Computed values

TiNBr$_{2}$ on N/Ti-terminated TiN(100)
functional: r2SCAN+rVV10//rev-vdW-DF2
remark: the same calculation in rev-vdW-DF2 missed its lab check
formation energy w.r.t. Ti(s) + HBr(g) + NH$_{3}$(g) + H$_{2}$(g): -5.21 eV

bare Rh(111) surface, etch step CHF3(g) → CHF2 (on 1 Rh) + F (on 1 Rh) (CHF3 breaking its C-F bond), 0.99 nm² cell
functional: RPBE//r2SCAN+rVV10
remark: not checked against measurements; a lower path may exist; its electronic state is in doubt; r2SCAN+rVV10's magnetism here may be an artefact
activation barrier relative to the adsorbed state: 2.00 eV
saddle-point energy relative to the separated reactants: 2.23 eV
E$_{b}$,rev: 1.61 eV
overall barrier (largest rise from any state to a later one): 2.23 eV

amorphous In-Ga-Zn-O (In:Ga:Zn = 1:1:4), mean spectrum of 8 random O atoms, defect-free, quenched sample 1, 1 eV broadening, energy scale calibrated to ZnO's measured peak
functional: r2SCAN with half a core hole
remark: not checked against measurements; a learned potential made the glass
σ$_{peak}$ of the O K-edge absorption (single peak): 0.99 Mb

Os (P63/mmc), free-standing 0.71 nm thick (10-10) film, 6 atomic layers, both faces Os-terminated and cut 0.79 Å above the next layer
functional: r²SCAN
remark: magnetic here, unlike the bulk, perhaps spuriously; functionals differ widely on its moments
largest local magnetic moment on any atom: 0.28 μ_B
minimum local magnetic moment (negative if antiparallel to the largest): -0.01 μ_B
net magnetic moment per 6-atom cell (sum of atomic moments): 0.60 μ_B

amorphous In-Ga-Zn-O (In:Ga:Zn = 10:1:1), In atom (bonded to 5 O; 3.96 Å from the defect) at an O vacancy holding one H (charge +1; as H on metal; the missing O was bonded to 3 In; nearest metals In at 2.0 Å, In at 2.3 Å, In at 2.4 Å, In at 3.1 Å and In at 3.6 Å)
functional: LAK on r2SCAN geometries
remark: such values missed their lab check, which had only other elements; a learned potential made the glass
QCC C_Q for In-115: 99 MHz

amorphous In-Ga-Zn-O (In:Ga:Zn = 3:1:2), In atom (bonded to 5 O; 2.53 Å from the defect) at interstitial H (charge +1; as a hydroxyl; nearest metals Zn at 2.4 Å, In at 2.5 Å, Ga at 2.6 Å, Ga at 2.9 Å and In at 2.9 Å)
functional: LAK on r2SCAN geometries
remark: such values missed their lab check, which had only other elements; a learned potential made the glass; includes a lasting rearrangement of the glass
QCC C_Q for In-115: 76 MHz

vacuum-separated Hf$_{0.5}$Zr$_{0.5}$O$_{2}$ (100) slab containing 6 cation planes and constructed from the non-centrosymmetric orthorhombic structure (space group Pca2_1), polar axis c, Hf and Zr in alternate planes, with 1 HCl taken up on each face per 26 Å² cell
functional: PBEsol on r2SCAN+rVV10 geometries
remark: not checked against measurements; sensitive to the arrangement of H
vacuum level difference between the polar faces (positive minus negative): -0.20 eV

amorphous In-Ga oxide (In:Ga = 3:1), In atom (bonded to 6 O at 2.13 to 2.32 Å), defect-free, quenched sample 4
functional: HSE06 on r2SCAN geometries
remark: such values missed their lab check, which had only other elements; a learned potential made the glass; the sign means little, as η is near 1
QCC C_Q for In-115: 174 MHz

polar tetragonal (P4mm) BaTiO$_{3}$(001) slab between the (001) faces of two short-circuited platinum electrodes, 17 cation planes thick, ending in BaO, at -3% biaxial strain, fcc Pt strained to fit the film, single domain
functional: HSE06 band edges on the r2SCAN+rVV10 line-up
remark: this method missed its lab check; an interface reacted
electron barrier height for polarization directed away from the interface: 0.92 eV
conduction-band offset from the electrode Fermi level (P toward the interface): 1.22 eV
E$_{F}$ − E$_{V}$ at the interface that the polarisation points away from: 2.53 eV
hole barrier Φ$_{h}$ at the interface with positive bound polarization charge: 2.23 eV

a-InGaZnO$_{4}$ (cooling rate 270 K/ps), Ga atom (bonded to 5 O; 3.53 Å from the defect) at an O vacancy (charge +2; the missing O was bonded to 3 In; nearest metals In at 2.3 Å, In at 2.5 Å, In at 2.7 Å, In at 3.2 Å and Ga at 3.5 Å)
functional: HSE06 on r2SCAN geometries
remark: such values missed their lab check; a learned potential made the glass; the sign means little, as η is near 1
⁷¹Ga C_Q: 14.6 MHz

Si (silicon), Ta at a substitutional site (Ta$_{\mathrm{Si}}$), net spin 0 μB at charge +1 and 1 μB at charge 0
functional: DD-r2SCAN
(0/+1) thermodynamic transition level above the valence band edge: 0.28 eV
(0/+1) thermodynamic transition level below the conduction band edge: 0.87 eV
experiment: Si (Fd-3m): defect level above the valence band = 0.58 eV (for Ta, donor), defect level below the conduction band = 0.43 eV (for Ta, donor)

hydroxylated monoclinic HfO2(-111), with 2.3 terminal OH and 2.3 bridging OH per nm², reaction OH* + MeSO3H → O3SMe* + H2O (surface group's replacement), 1.31 nm² cell
functional: rev-vdW-DF2//r2SCAN+rVV10
remark: not checked against measurements; a more strongly bound state lies off this path
reactant adsorption energy (negative if bound): -0.79 eV

fragmentation of adsorbed SiCl$_{3}$CH$_{3}$ into CH$_{3}$ and SiCl$_{3}$ adspecies on Si-terminated TaSi$_{2}$(10-12)
functional: r2SCAN+rVV10//rev-vdW-DF2
remark: not checked against measurements
ΔE$_{rxn}$ (species adsorbed separately): -0.51 eV

ZnO (zinc(II) oxide), substitutional Bi on the Zn site (Bi$_{\mathrm{Zn}}$), charge +1, no free-carrier scattering, 1e20 defects/cm³
functional: r2SCAN + T-matrix and Boltzmann transport
remark: this method missed its lab check on dopants that give free carriers; the defect's scattering is probably a little low
mean phonon-defect scattering rate τ⁻¹ at a frequency of 1.5 THz: 290 ns⁻¹
mean phonon-defect scattering rate τ⁻¹ at a frequency of 2 THz: 64 ns⁻¹
mean phonon-defect scattering rate τ⁻¹ at a frequency of 3 THz: 53 ns⁻¹
mean phonon-defect scattering rate τ⁻¹ at a frequency of 4 THz: 46 ns⁻¹

initially bare Cu(111), after adsorbing 6.1 O per nm², 0.66 nm² cell
functional: r2SCAN+rVV10
remark: from a provisional projection
mean ICOHP of the intact Cu–Cu back bonds before modification, for surface Cu bonded to 1 O of the added atoms: -0.86 eV
mean ICOHP of the intact Cu–Cu back bonds after modification, for surface Cu bonded to 1 added O: -0.74 eV

reactant-side complex (gas-phase insertion, WOCl$_{4}$ + SiH$_{2}$ → WO(SiH$_{2}$Cl)Cl$_{3}$), singlet
functional: ωB97X-D3(BJ)
ΔS with respect to the free reactants at 298 K and 1 bar: -149.6 J/(mol K)
W–H bond length (additional bond between the reactants): 2.07 angstrom
Mayer bond order of the additional W–H bond between the two reactants: 0.28
sum of Hirshfeld atomic charges Σq over the fragment from reactant 1: 0.11 e

the reaction Al(N(CH3)2)Cl* → AlCl* + N(CH3)2* on Al-terminated θ-CuAl2(001)
functional: optB88-vdW//rev-vdW-DF2
remark: the same calculation in rev-vdW-DF2 missed its lab check; the surface itself rearranges
E$_{TS}$ − E$_{IS}$, with the adsorbed reactant as initial state: 1.05 eV

AlN(10-10), with one NH2 on each top Al and one H on each top N, after replacing 2.2 NH2 per nm² by F, 0.93 nm² cell
functional: RPBE//r2SCAN+rVV10
shift of the vacuum level from the unmodified surface, relative to the potential deep in the slab: 0.58 eV

second intermediate species in hydrolytic Si–N bond scission aided by HF in Si(NH$_{2}$)$_{3}$-NH$_{2}$ (a molecular model of silicon nitride) in aqueous medium, 3 further explicit waters, etchant at 1 mol/L, associative path; at this point: adduct
functional: ωB97M-V/SMD//B3LYP-D4
WBI of the Si–N bond to the leaving group: 0.42
IAO-derived charge of the silicon center: 1.71 e
charge of the departing N atom in the intrinsic atomic orbital basis: -0.76 e
Wiberg bond index (WBI) for the new Si-O bond: 0.46

Al-substituted Pd(111) (one host atom replaced in the top layer)
functional: RPBE on rescaled rev-vdW-DF2 geometries
remark: the same calculation in rev-vdW-DF2 missed its lab check on pure metals
E$_{f}$(Al_Pd) with respect to solid Al and Pd: -2.51 eV
segregation energy E$_{seg}$ with respect to the same type of site at a depth of 4.5 Å (negative if this site is favoured): 0.26 eV

Mo(s) formation from Mo(CH$_{2}$CHCHCH$_{2}$)$_{3}$(g) and 3 CH$_{3}$CH(CH$_{3}$)OH(g) with 3 CH$_{3}$C(CH$_{3}$)O(g) and 6 C$_{2}$H$_{4}$(g) as by-products
functional: rev-vdW-DF2
remark: this method missed its lab check, putting depositions too far uphill
reaction energy (electronic): 2.41 eV
Gibbs free energy of reaction at 200 °C and 1 bar partial pressure of each gas: -2.43 eV
Gibbs free energy of reaction at 300 °C and 1 bar partial pressure of each gas: -3.34 eV
Gibbs free energy of reaction at 400 °C and 1 bar partial pressure of each gas: -4.23 eV

vacancy-compensated Sr-doped Pca2₁ HfO$_{2}$, Sr on 3.12% of cation sites and vacancies on 1.56% of O sites, (111) film at -3% biaxial strain, one quasi-random Hf31SrO63 cell, uniform polarization reversal with oxygen crossing the cation planes, through Pbcm
functional: PBEsol
remark: the same calculation in r2SCAN+rVV10 missed its lab check; real films switch at far lower fields
intrinsic coercive field from max. dE/dP along the path, forward switching: 17.3 MV/cm
intrinsic E$_{c}$ from the steepest slope of the path (backward): 21.8 MV/cm

oxidative attack of H$_{2}$O$_{2}$ on the Si–Si bond of the SiGe model cluster SiH(GeH$_{3}$)$_{2}$-SiH$_{3}$ in aqueous solution, 3 further explicit waters, etchant at 1 mol/L, an alternative to the lowest path found, multistep oxidation
functional: PBE0-D3(BJ)/SMD//B3LYP-D4
remark: this method missed its lab check
free energy of activation ΔG$_{act}$ (25 °C, max. rise from reactants or any prior minimum): 120.2 kJ/mol

gas-phase negative ion formation via e⁻ + Cl$_{2}$O → ClO + Cl⁻
functional: B2GP-PLYP-D3(BJ)//ωB97X-D3(BJ)
remark: not checked against measurements
thermochemical threshold at 0 K: -2.14 eV

Ru(0001) surface covered by disordered RuO$_{2}$ with 3.8 OH/nm² (Ru native-oxide model), reaction O-[C4H12NSi]* + MoCl5 → O-MoCl4* + [C4H12NSi]Cl at a full inhibitor layer of bis(dimethylamino)dimethylsilane (bound by SiMe2(NMe2)2 + H* → SiC4H12N* + C2H7N; 1.9 per nm²), 1.57 nm² cell, gas at 10 Pa
functional: transition-state theory on optB88-vdW//r2SCAN+rVV10
remark: not checked against measurements; a structure isn't fully relaxed; an upper limit; from a constrained structure, not a true saddle; its electronic state is in doubt; one patch of a glass that a learned potential made; the adsorbed precursor is ionized, so this holds only at about one per cell; the final products' energy is unknown; the true top may be higher; with estimated vibrations
log10(net TOF / s⁻¹) at 250 °C, without competing reactions: -18.6
log10(net TOF / s⁻¹) at 400 °C, without competing reactions: -14.9
log10(net TOF / s⁻¹) at 550 °C, without competing reactions: -12.5

the gas-phase dissociation ScCl3(NCMe)⁻ → ScCl3⁻ + MeCN, NCMe: acetonitrile
functional: ωB97M-V//ωB97X-D3(BJ)
remark: not checked against measurements
D(0 K): 0.76 eV

CH$_{3}$F/hydroxylated α-Al$_{2}$O$_{3}$(0001), bridging OH density 15.3 nm⁻², coverage 0.73 per nm², intact
functional: r2SCAN+rVV10 in VASP
remark: not checked against measurements
adsorbate binding energy E$_{b}$ (more negative = stronger binding): -0.34 eV

low quartz (silicon dioxide), B interstitial (B$_{\mathrm{i}}$), charge +1
functional: r²SCAN
remark: such values missed their lab check; the frozen core may make Si's shifts 10 to 20% too large
initial-state chemical shift of the silicon 2p binding energy for one atom 2.1 Å from the centre of the defect, referenced to the perfect lattice: 1.01 eV
initial-state chemical shift of the silicon 2p binding energy for one atom 2.7 Å from the centre of the defect, referenced to the perfect lattice: 0.50 eV
initial-state chemical shift of the silicon 2p binding energy for one atom 3.4 Å from the centre of the defect, referenced to the perfect lattice: 1.73 eV
initial-state chemical shift of the silicon 2p binding energy for one atom 3.5 Å from the centre of the defect, referenced to the perfect lattice: 1.68 eV

ZrSi$_{2}$ (zirconium disilicide) (Cmcm), substitutional Ge on the Zr site (Ge$_{\mathrm{Zr}}$)
functional: PBEsol
remark: not checked against measurements
relative formation energy of Ge (most stable site = 0) under extreme Zr-rich conditions, at which a native defect forms at no energy cost: 5.41 eV
relative formation energy of Ge (most stable site = 0) under extreme Si-rich conditions, at which a native defect forms at no energy cost: 0.00 eV
formation energy relative to the most stable Ge site, at the midpoint of the chemical potential range: 2.67 eV

gaseous Zn(SiH3)2, name: bis(silyl)zinc
functional: ωB97X-D3(BJ)
Hirshfeld charge q(Zn): 0.34 e
Hirshfeld charge on each silyl ligand: -0.17 e

bare RuAl(110), N atom (bonded to H, and to Al and 2 Ru of the surface) of intact adsorbed NH, coverage 1.00 per nm²
functional: r2SCAN+rVV10
interatomic distance between bonded N and H atoms: 1.02 angstrom
d(N–Al_surf): 1.87 angstrom
d(N–Ru_surf): 2.02 angstrom
height h above the top non-H atom of the adsorbate-free slab: 1.2 angstrom

cubic diamond (carbon), Ru at a substitutional site (Ru$_{\mathrm{C}}$), neutral, 1e20 defects/cm³
functional: PBEsol (partly with r2SCAN force constants) + T-matrix and Boltzmann transport
remark: the same calculation in r2SCAN missed its lab check; from a small supercell, whose images affect the defect strongly
average phonon-defect relaxation rate 1/τ at 4 THz, force-constant change only: 0.16 ns⁻¹
average phonon-defect relaxation rate 1/τ at 6 THz, force-constant change only: 0.85 ns⁻¹
average phonon-defect relaxation rate 1/τ at 8 THz, force-constant change only: 3.0 ns⁻¹
average phonon-defect relaxation rate 1/τ at 12 THz, force-constant change only: 50 ns⁻¹
average phonon-defect relaxation rate 1/τ at 16 THz, force-constant change only: 150 ns⁻¹
average phonon-defect relaxation rate 1/τ at 24 THz, force-constant change only: 88 ns⁻¹